Q: What does CCSD(T)//ωB97X-D3(BJ) give for the gas-phase ion-pair formation e⁻ + EtCp → C7H8⁺ (SMILES CCC1=CC=C[C]1) + H⁻ + e⁻ (parent molecule: ethylcyclopentadienyl radical) (remark: not checked against measurements; a ground state's spin is unsure)?
A: The thermochemical threshold energy at 0 K is 12.28 eV.

Task: estimate the one-shot HSE06 on r2SCAN+rVV10 orbitals and geometries result for a substrate-free HfO₂ film with a thickness of 6 cation layers, cut parallel to the (001) plane of the polar Pca21 crystal (polar c axis, -3% in-plane biaxial strain, 1 OH⁻ on the P+ face and 1 H⁺ on the P− face per 25 Å²) (remark: this method missed its lab check; sensitive to the arrangement of H; the k-mesh can miss a band edge).
Answer: ionisation energy (from the bulk band edge, polarization's positive face) 7.49 eV and ionisation energy (from the bulk band edge, polarization's negative face) 8.07 eV

Q: What does rev-vdW-DF2 give for SiF adlayer on Si-terminated MnP-type RhSi(011) (b < a < c) (slab area 1.58 × 10⁻¹⁴ cm² per cell)?
A: The work function (7.6 per nm²) is 6.04 eV, the mean Bader charge per adsorbate (7.6 per nm²) is 0.23 e, the work function (10.1 per nm²) is 6.12 eV and the mean Bader charge per adsorbate (10.1 per nm²) is 0.18 e.

Task: estimate the r2SCAN+rVV10 result for 6.25 cat.% Sc-doped tetragonal Hf₀.₅Zr₀.₅O₂ (P42/nmc) with 1.56% compensating plus 1.56% uncompensated vacancies on the O sites (stress-free, Hf₁₅Zr₁₅Sc₂O₆₂ SQS supercell, one configuration).
Answer: volume per cation site 33.14 Å³

Task: estimate the B3LYP-D4/C-PCM with no outer waters result for the aqueous [Ge(C₂H₄NO₂)(OH)₃(H₂O)] complex (distorted octahedral, singlet, ligand bound by 1 amine N and 1 carboxyl O; ligand, in any protonation state: glycinate).
Answer: highest harmonic wavenumber 3820 cm-1

Q: What does PBE0-D3(BJ)//ωB97X-D3(BJ) give for gaseous MoO2Br⁻ (triplet, anion of: bromodioxomolybdenum) (remark: the singlet is spin-contaminated, so the true gap may differ much; a ground state's spin is unsure)?
A: The electronic energy of the singlet relative to the triplet is 0.14 eV.

Q: What does r2SCAN+rVV10 give for wurtzite AlN with Y on 25% of the cation sites, with the dopants confined to every second basal plane (stress-free, Al36Y12N48 cell)?
A: The mean Born effective charge of Al (perpendicular to c) is 2.61 e, the mean Born effective charge of Al (along c) is 2.67 e, the mean Born effective charge of Y (perpendicular to c) is 3.28 e, the mean Born effective charge of Y (along c) is 3.11 e, the mean Born effective charge of N (perpendicular to c) is -2.78 e and the mean Born effective charge of N (along c) is -2.78 e.

Task: estimate the r2SCAN result for the intrinsic stacking fault lying in the (111) plane of random substitutional fcc Ir₀.₅Rh₀.₅ (without solute segregation) (remark: this method missed its lab check).
Answer: fault energy 325 mJ/m²

Task: estimate the HSE06 on r2SCAN geometries result for a Zn atom (bonded to 4 O; 3.38 Å from the defect) at an O vacancy (charge +2; the missing O was bonded to 2 Ga and 1 Zn; nearest metals Ga at 1.9 Å, Ga at 2.0 Å, Zn at 2.2 Å, Zn at 3.1 Å and Ga at 3.2 Å) in amorphous Ga-Zn oxide (Ga:Zn = 1:1) (remark: such values missed their lab check; a learned potential made the glass).
Answer: quadrupole coupling C_Q of ⁶⁷Zn -18.3 MHz

Q: What does HISS give for a silicon dangling bond back-bonded to three silicon atoms near the interface of HfSiO₄ with Si(001) (0.5 Å into the Si from interface 2, the lower (001) face of Si against HfSiO4, total charge 0, reaction: Si• + H2 → Si-H + H) (remark: one path at one site in one model; the released atom ends up bonded, not free; an end point may not be fully relaxed; more than one step, with one saddle converged; the same calculation in HSE06 missed its lab check)?
A: The energy of the transition state relative to the neutral dangling bond alone and H2 in the gas is 1.18 eV.

Task: estimate the optB88-vdW//rev-vdW-DF2 result for the conversion of surface-bound MoOCl₃ and AlH₂ into surface-bound AlH₂Cl and MoOCl₂ on Mo(110) (remark: the same calculation in rev-vdW-DF2 missed its lab check; only an estimate, as no saddle converged; further bonds break past the saddle).
Answer: activation barrier from the separately adsorbed reactants 1.07 eV

Task: estimate the r2SCAN + Kubo-Greenwood on PBEsol geometries result for N atoms dispersed at random in the lattice interstices of Al in No. 225 (defect-to-lattice-site ratio 2.9:100, frozen ions, orientationally averaged) (remark: not checked against measurements).
Answer: residual resistivity 10.9 μΩ cm and residual resistivity per defect concentration 3.8 μΩ cm per % of sites

Task: estimate the PBE0-D3(BJ)/SMD//B3LYP-D4 result for H₃O⁺-promoted acid hydrolysis of the B–O bond of the BF₂–OSi(OH)₃ cluster in water (model of borosilicate glass) (3 additional explicit H₂O, etchant at 1 mol L⁻¹, associative reaction path) (remark: this method missed its lab check; in ωB97M-V/SMD it lies below a neighboring minimum, so is no barrier from that side; probably too high, as the hydronium must stay beside the bond).
Answer: Gibbs energy of the second transition state relative to the separated reactants (H transfer, 25 °C) 5.2 kJ/mol

Q: What does PBEsol give for the S_As defect in InAs (in the q = +1 charge state)?
A: The distance from S to In (the 4 nearest In) is 2.68 Å.

Task: estimate the HSE06 result for an O-O dimer formed by self-trapped holes (peroxide, defect charge +2) in an amorphous oxide with cation ratio In:Ga:Zn = 3:1:1 (in a few-Å radius around a VBM O site, initial first shell: 1 Zn at 1.93 Å and 3 In at 2.15, 2.22, 2.26 Å) (remark: a learned potential made the glass; not checked against measurements, and a related check on crystals missed; one site in one model).
Answer: transition level below conduction band (+2/0) 1.40 eV and transition level above valence band (+2/0) 0.93 eV

Task: estimate the r2SCAN+rVV10 result for P42/nmc HfO₂ containing 6.25 cation% Sn and non-compensating O vacancies on 1.56% of the O sublattice (stress-free, Hf₃₀Sn₂O₆₃ SQS supercell, one configuration) (remark: not checked against measurements; the tetragonal cell is distorted, and is tetragonal only on average).
Answer: mean optical permittivity 4.80

Q: What does r2SCAN give for C at the interface of a Σ13 (431)[1̄11] symmetric tilt bicrystal of fcc Cu (interstitial segregant, 1.02 atoms/nm² of boundary) (remark: the solute changed the boundary's structure)?
A: The shortest C-Cu distance is 2.01 Å, the Bader charge of the C solute is -1.02 e and the expansion normal to the boundary, relative to the clean one is 0.05 Å.

Task: estimate the HSE06 on r2SCAN+rVV10 geometries result for antipolar orthorhombic (Pbca) HfO2 with Ti on 25% of the cation sites (stress-free, one quasi-random Hf24Ti8O64 cell) (remark: not checked against measurements).
Answer: theoretical band gap (counting any defect levels) 4.22 eV

Task: estimate the r2SCAN+rVV10 result for La:ZrO₂ (polar Pca2_1, 12.5% cation substitution, adjacent cation planes ⊥ a filled in sequence, compensating vacancies on 3.12% of O sites) (crossing pathway (O through the cation planes, via Pbcm), uniform ferroelectric switching in a Zr₂₈La₄O₆₂ supercell at zero stress) (remark: a more distorted form of the stress-free polar phase is lower; includes an atom's hop to another site).
Answer: mean travel of the anions relative to the cations 0.775 Å and effective charge of an anion over its travel -2.01 e

Task: estimate the r2SCAN+rVV10 result for the reaction [C6H4S]H* + RuO4 → [C6H4S]ORuO2(OH)* at a full inhibitor layer of benzenethiol (bound by PhSH + NH2* → C6H5S* + NH3; 3.4 per nm²) on amorphous Si₃N₄ with 4.3 NH₂ and 4.3 NH per 100 Å² of surface (1.16 nm² of surface per supercell) (remark: one patch of a glass that a learned potential made; the slab has a lower form).
Answer: Bader charge of the reacting C atom at the transition state 0.05 e and Bader charge of the reacting H atom at the transition state 0.23 e

Q: What does transition-state theory on rev-vdW-DF2//r2SCAN+rVV10 give for tricarbonyl(1,3-cyclohexadiene)ruthenium adsorbed on a full inhibitor layer of acetylacetone (enol) (bound by Hacac → C5H7O2* + ½ H2; 2.5 per nm²) on bare Ru(0001) slab (1.57 nm² supercell, gas pressure 10 Pa) (remark: not checked against measurements; with estimated vibrations)?
A: The log10 of the equilibrium fractional coverage by the intact molecule, ignoring reactions (250 °C) is -8.5.

Q: What does rev-vdW-DF2 give for solid Ga2(C7H17N2O)2(Me)4 (C7H17N2O has SMILES CN(C)CC([O-])CN(C)C) (molecular crystal, space group P-1, 1 formula unit per primitive cell, hypothetical packing copied from the In analogue, an ordered model of a disordered crystal)?
A: The mean Ga-O bond length is 2.021 Å, the mean Ga-C bond length is 1.976 Å, the shortest intermolecular C-H contact is 2.73 Å, the shortest intermolecular H-H contact is 2.22 Å, the shortest intermolecular N-H contact is 2.79 Å and the shortest intermolecular Ga-C contact is 4.03 Å.

Q: What does HSE06 give for N on O's site with added H near the interface of amorphous Al2O3 on amorphous InGaZnO4 (2.5 Å into the amorphous InGaZnO4 from interface 1) (remark: one site in one model; not checked against measurements)?
A: The binding energy (positive if bound) relative to a free H atom (charge 0 before and after) is 4.63 eV and the binding energy (positive if bound) relative to a free H atom (Fermi level at the CBM of amorphous InGaZnO4) is 3.67 eV.

Q: What does r2SCAN+rVV10 give for perovskite SrTiO3 with 1 Ga for Ti and 1 F for O in 4 formula units (lowest arrangement found, stress-free, space group Pm) (remark: not checked against measurements)?
A: The largest displacement of O from its ideal site is 0.25 Å and the largest displacement of F from its ideal site is 0.24 Å.